With GGA-PBEsol, we obtain for CaTiIrIn intermetallic (space group F-43m) a shear modulus (Hill average) of 36.30 GPa, a Young's modulus (Hill average) of 99.25 GPa, an elastic constant C11 of 167.5 GPa, an elastic constant C12 of 102.7 GPa and an elastic constant C44 of 39.17 GPa.
Calculations on NiIr7 intermetallic (space group Fm-3m) with LDA (remark: doubtful) yield a volume of 13.6 Å³ per atom.
With LAK, we obtain for yttrium indium gallium nitride (YIn2GaN4) (space group P3m1) a calculated smallest direct gap of 1.181 eV.
With LDA, we obtain for Nb2ZnGa5 intermetallic (space group Cmmm) a volume of 15.0 Å³ per atom.
With PET-OMat-S (machine-learned potential), we obtain for Co3PdSi4 (space group R3) a shear modulus (Hill average) of 82.73 GPa, a Young's modulus (Hill average) of 218.1 GPa, an elastic constant C11 of 311.2 GPa, an elastic constant C12 of 140.3 GPa, an elastic constant C13 of 140.3 GPa and an elastic constant C33 of 331.3 GPa.
Calculations on KLiO (space group Cmce) with HSE yield a calculated smallest direct gap of 4.008 eV.
With r²SCAN, we obtain for indium bismuth oxide (InBiO4) (space group Cmcm) a formation energy of -1.07 eV per atom.
Calculations on ScAu intermetallic (space group P4/nmm) with revTPSS yield a density of states within about 0.4 eV of the Fermi level of 0.912 states/eV per atom.
Calculations on ZrRh2Ga intermetallic (space group Immm) with AM05 yield a density of states within about 0.4 eV of the Fermi level of 0.326 states/eV per atom.
Calculations on InSn intermetallic (space group P4/mmm) (at 1 GPa) with rMS-RPBEl yield a volume of 26.2 Å³ per atom.
With GGA-PBEsol, we obtain for ordered Mg0.2Zn0.8Se0.2Te0.8 (space group Imm2) (-1.2% uniaxial strain along [001]) a calculated smallest direct gap of 1.289 eV.
With GFN1-xTB (tight binding), we obtain for SSe5W2Zr (space group Cm) (remark: without LO-TO splitting) a highest zone-center phonon of 410 cm⁻¹.
Calculations on Ca3SiO (space group Imma) (-1% biaxial strain in the (001) plane) with HSE yield a lowest optical phonon at the zone centre (negative if imaginary) of 19.31 cm⁻¹.
With M06-2X, we obtain for BaSrAuP (space group F-43m) a calculated smallest direct gap of 3.276 eV.
Calculations on HfO7Si2Sn (space group C2) with r²SCAN yield a mean distance from Si to its 4 nearest neighbours of 1.633 Å.
With PET-OMat-S (machine-learned potential), we obtain for RhAl3 intermetallic (space group Pmmn) (remark: without LO-TO splitting) a highest zone-center phonon of 426 cm⁻¹.
With MS-PBEl, we obtain for Y3Au2Ag intermetallic (space group P4/mmm) a formation energy of -0.78 eV per atom.
Calculations on La3ZnIn2 intermetallic (space group P4/mmm) with PET-MAD-S 1.6 (machine-learned potential) yield an elastic constant C44 of 25.91 GPa, a Poisson's ratio (Hill average) of 0.354, a longitudinal speed of sound in a polycrystal of 2.945 km/s, a transverse speed of sound in a polycrystal of 1.401 km/s and an elastic Debye temperature of 153.1 K.
With HSE, we obtain for Sr2MgI6 (space group C2/m) a calculated band gap of 4.18 eV.
Calculations on WRuCu2 intermetallic (space group Amm2) with r²SCAN yield a formation energy of 0.23 eV per atom.
With LDA, we obtain for Cu2S3Si (space group Imm2) (remark: without LO-TO splitting) a highest zone-center phonon of 556 cm⁻¹.
Calculations on magnesium ruthenium lead oxide (MgRuPb2O6) (space group C2/m) with GGA-PBEsol yield a longitudinal speed of sound in a polycrystal of 4.884 km/s, a transverse speed of sound in a polycrystal of 2.471 km/s and an elastic Debye temperature of 358.6 K.
With r²SCAN, we obtain for Cd4Mg2SSe4Te (space group C2/m) (-2.25% biaxial strain in the (001) plane) a volume of 22.0 Å³ per atom.
With RPA@r2SCAN, we obtain for HfZr2Au intermetallic (space group P4/mmm) a formation energy of -0.32 eV per atom.
With r²SCAN, we obtain for TaFeIr2 intermetallic (space group I-4m2) (remark: not the ground state) a volume of 14.6 Å³ per atom.
Calculations on LaAuZn2Sn intermetallic (space group Imm2) with r²SCAN yield a calculated band gap of 0.00 eV.
With r²SCAN, we obtain for magnesium cadmium mercury telluride (MgCdHg4Te6) (space group P3m1) a volume of 35.2 Å³ per atom.
With r²SCAN, we obtain for Zn2GeO4 (space group Cmmm) a calculated smallest direct gap of 1.837 eV. Measurements on Zn2GeO4 (R-3) find a band gap of 4.9 eV (300 K).
With GGA-PBEsol, we obtain for scandium silver silicide (ScAgSi) (space group P-6m2) a resistivity times mean free path, ρλ (mean over directions) of 13.47 10⁻¹⁶ Ω m², a resistivity times mean free path, ρλ (in the basal plane) of 16.86 10⁻¹⁶ Ω m², a resistivity times mean free path, ρλ (along c) of 9.612 10⁻¹⁶ Ω m², a Poisson's ratio (Hill average) of 0.265, a longitudinal speed of sound in a polycrystal of 5.746 km/s and a transverse speed of sound in a polycrystal of 3.249 km/s.
With HSE, we obtain for Br5Fr2NbSe (space group I4mm) a calculated smallest direct gap of 2.494 eV.
With r²SCAN, we obtain for hafnium vanadium nitride (HfV3N4) (space group Pmm2) a phonon-limited resistivity at 300 K of 86.5 μΩ cm.
Calculations on ordered In0.5Ga1.5PBi (space group Amm2) with GAM yield a volume of 29.4 Å³ per atom.